crystal, symmetry, functional, formation energy from the elements [eV per atom]
copper tantalum telluride, #215, HSE, -0.40
BaZr2O5, Cmcm, r²SCAN, -3.57
In5Bi2Te (indium bismuth telluride), #8, r2SCAN+rVV10, -0.09
Ba6PtAu, P21/m, r²SCAN, -0.45
ordered Cs0.5Na0.5GaH4, #148, r²SCAN, -0.22
magnesium thioindate, #91, r2SCAN+rVV10, -1.05
ZnAlAsSe, #160, r2SCANh, -0.78
LiBaP (lithium barium phosphide), #194, r²SCAN, -1.10
Na5Tm4Si4O16F, #82, r2SCAN+rVV10, -3.29
YAl3N4 (yttrium aluminum nitride), #8, r²SCAN, -1.44
KLiZn3O4 (potassium lithium zinc oxide), #8, r²SCAN, -1.69
Cr3Rh7 intermetallic, #12, r²SCAN, -0.14